Calculated properties

orthorhombic CuGeO3 [Pmma], 2D slab, 2-layer-thick film
functional: r2SCAN+D3(BJ)
remark: not the ground state
maximum spin magnetic moment on a single atom: 0.673 Bohr magnetons

orthorhombic Ba3VO6 [Cmc21]
functional: LDA+U
maximum spin magnetic moment on a single atom: 0.402 Bohr magnetons

cubic Cs3SO4F [P-43m], neutral O interstitial, 36 atoms/cell
functional: optPBE-vdW
remark: doubtful: differences from other cells or methods may come from unequal k-meshes, smearings or other settings
maximum spin magnetic moment on a single atom: 1.210 Bohr magnetons

Ag2Cr2SnS6 [C2/m], (010) surface, 10.7 Å film
functional: DFT (r2SCAN)
maximum spin magnetic moment on a single atom: 3.030 Bohr magnetons

orthorhombic CuSiO3 [Pmma], Mo substituting for Cu, 1-in-6 replacement
functional: DFT (r2SCAN)
remark: not the ground state; doubtful: the result may have an error that comes from the set-up or the analysis
maximum spin magnetic moment on a single atom: 1.496 Bohr magnetons

tetragonal Mn2GeSe4(101) slab [I-42m], 5.1 Å slab
functional: DFT (PBEsol)
remark: not the ground state
maximum spin magnetic moment on a single atom: 4.081 Bohr magnetons

MoVPt2Se8 [P2], sheet, 2 layers
functional: r2SCAN+rVV10
maximum spin magnetic moment on a single atom: 0.630 Bohr magnetons

rhombohedral Ca2RuAgO6 [R3]
functional: AM05
maximum spin magnetic moment on a single atom: 0.842 Bohr magnetons

CmCl3 [P63/m], (10-10) surface, 6.4 Å film
functional: DFT (PBEsol)
maximum spin magnetic moment on a single atom: 6.643 Bohr magnetons

delafossite AgInO2 [R-3m], Cr substituting for Ag, 7.69% Cr
functional: hybrid DFT (HSE06)
remark: doubtful: differences from other cells or methods may come from unequal k-meshes, smearings or other settings
maximum spin magnetic moment on a single atom: 3.482 Bohr magnetons

orthorhombic Ca2MnO4(010) slab [Pbam], 13.9 Å slab
functional: DFT (PBEsol)
maximum spin magnetic moment on a single atom: 2.566 Bohr magnetons

monoclinic VNbO4(110) slab [C2/c], 8.8 Å slab
functional: r2SCAN+D3(BJ)-ATM
maximum spin magnetic moment on a single atom: 1.600 Bohr magnetons